{"formula": "clean Ru(0001) vs. amorphous SiO₂ with 4.1 OH/nm²", "case": "initial uptake of tricarbonyl(trimethylenemethane)ruthenium after the inhibitor thiophene (100 Pa; a layer with a one-molecule gap in each cell wherever it stays), 10 Pa precursor partial pressure", "xc": "transition-state theory on rev-vdW-DF2//r²SCAN+rVV10 (no better than guessing on published processes)", "remark": "this method missed its lab check on sticking probabilities; first steps on ideal surfaces, not a film's selectivity; one patch of a glass that a learned potential made; the limits are for a further step that takes 1 s or no time; the reference surface relaxed to a lower form; the slab has a lower form; this approach missed its lab check on selectivity; uptake on Ru(0001) is rough", "lower bound on log10(r_uptake on Ru(0001) / r_uptake on SiO₂) at 250 °C": 5.7, "lower bound on log10(r_uptake on Ru(0001) / r_uptake on SiO₂) at 350 °C": 4.9, "upper limit of log10 of the uptake rate on Ru(0001) over that on SiO₂ at 250 °C": 8.1, "upper limit of log10 of the uptake rate on Ru(0001) over that on SiO₂ at 350 °C": 9.0}